Computed values

HISS predicts that tetragonal Ga$_7$As$_6$Sb [I-4m2, tetragonal] has a computed VBM–CBM gap of 1.37 eV.

r2SCAN+SOC predicts that tetragonal MoInZn$_2$ [P4/mmm, tetragonal] has an average DOS within approximately ±0.2 eV of the Fermi level of 0.564 states/eV per atom.

PBEsol gives MgZn4S4Se [Imm2] a frequency of the lowest Γ-point optical mode (negative values denote imaginary frequencies) of 54.88 1/cm, a direction-averaged optical dielectric constant of 5.881, a mean κ$_{lat}$ (T = 300 K) of 12.57 W/mK, an average κ$_L$ at 300 K (isotopically pure) of 13.05 W/mK and a n$_{avg}$ (long-wavelength limit, mean over directions) of 2.425.

PBEsol gives monoclinic Al$_2$GaB$_2$P$_5$ [Cm, monoclinic] a G$_{VRH}$ of 69.43 GPa, a Hill-averaged Young's modulus of 170.9 GPa, a highest Γ-point phonon frequency of the simulation cell of 686.1 1/cm, a mixing enthalpy with respect to Imm2 Al$_3$B$_2$P$_5$ and Imm2 Ga$_3$B$_2$P$_5$ of -1.295 meV/atom, a Hill-averaged Poisson ratio of 0.231 and an empirical Vickers hardness estimate of 10.48 GPa.

r2SCAN gives tetragonal RbNa$_2$H$_2$F [I4/mmm, tetragonal] a directional harmonic mean hole mass ⟨1/m$_h$*⟩⁻¹ of 1.729 m0.

PBEsol gives orthorhombic PdGa [Pnma, orthorhombic] (in the PdSn lattice) a frequency of the lowest Γ-point optical mode (negative values denote imaginary frequencies) of 37.59 1/cm.

PBEsol gives monoclinic Ba$_2$CaPbS$_4$ [P2/m, monoclinic] a frequency of the lowest Γ-point optical mode (negative values denote imaginary frequencies) of 50.12 1/cm, a direction-averaged optical dielectric constant of 6.353 and a n$_{avg}$ (long-wavelength limit, mean over directions) of 2.521.

PET-OMat-S (machine-learned potential) predicts that tetragonal Ca$_2$AgIn [P4/mmm, tetragonal] (remark: without LO-TO splitting) has a highest optical phonon frequency at Γ of 184 1/cm.

r2SCAN+rVV10 gives rhombohedral BaTlSCl [R3m, rhombohedral] a volume of 33.3 Å3/atom.

r2SCAN+rVV10 gives Rb2CaThO4 [P2/m] a volume of 18.2 Å3/atom.

LDA gives monoclinic Y$_2$Fe$_2$CSi$_2$ [C2/m, monoclinic] (pressurized to 1.5 GPa) an average DOS within approximately ±0.2 eV of the Fermi level of 0.463 states/eV per atom.

PET-MAD-S 1.6 (machine-learned potential) predicts that InGaAl4Sb6 [P3m1] (remark: without LO-TO splitting) has a highest optical phonon frequency at Γ of 323 1/cm.

r2SCAN predicts that cubic Pd$_7$Ni [Fm-3m, cubic] has an average DOS within approximately ±0.2 eV of the Fermi level of 1.287 states/eV per atom, a near-E$_F$ spin polarization of -69.93 % and a maximum local spin moment of 1.155 μB.

HSE06 predicts that rhombohedral Ta$_4$W [R-3m, rhombohedral] (-1.5% [11-20] uniaxial strain) has a frequency of the lowest Γ-point optical mode (negative values denote imaginary frequencies) of 127.7 1/cm.

LDA predicts that tetragonal MgScCu$_2$ [P4/mmm, tetragonal] has a volume of 15.3 Å3/atom.

PBEsol predicts that tetragonal Hf$_2$NbC$_2$N [I4mm, tetragonal] has a ΔE$_f$ of -1.19 eV/atom.